(110)-oriented fluorite-type Al$_2$Pt surface in Fm$\bar{3}$m, 6.3 Å thick by DFT-PBE => mean distance to the nearest neighbour 2.527 Å, distance between the film's outermost nuclei 4.057 Å, shortest distance between two atoms 2.510 Å
HfTiO4 in P2/c by DFT-PBEsol => density 6.398 g/cm³, mean distance to the nearest neighbour 1.945 Å, lattice constant a 5.459 Å, lattice constant b 5.469 Å, lattice constant c 5.728 Å, β of the conventional cell 118.2 °; vs observed: HfTiO4 (Pbcn): density = 7.21 g/cm³
(010)-oriented monoclinic Al$_4$PAs$_3$ surface in Cm, 7.9 Å thick by PBE0@PBE => theoretical band gap 3.15 eV
MnLu$_2$S$_4$ thiospinel, neutral Lu vacancy defect ($\mathrm{Vac_{Lu}}$), 28-atom host supercell, chemical potentials taken from the elemental phases by DFT-PBEsol (remark: doubtful) => formation energy 7.74 eV
trigonal Zn$_4$MgCdSe$_6$ in P3m1 by DFT (LDA) => elastic constant C33 121.2 GPa, elastic constant C44 17.30 GPa, highest zone-centre vibration of the computed cell 329.1 cm⁻¹, energy of mixing from CdZn5Se6 and CdMg5Se6 in the P3m1 structure 7.010 meV/atom
(11$\bar{2}$0)-oriented trigonal PtSeTe surface in P3m1, 7.8 Å thick by DFT (r2SCAN) => density of states within about 0.2 eV of the Fermi level 0.613 states/eV per atom
MoRh in R-3m, under -1% of biaxial strain in the (0001) plane ({111} on the underlying cubic axes) by DFT-PBEsol => density of states within about 0.4 eV of the Fermi level 0.943 states/eV per atom
rhombohedral AlInO$_3$ in R3c by DFT-PBE => electron effective mass 0.27 electron masses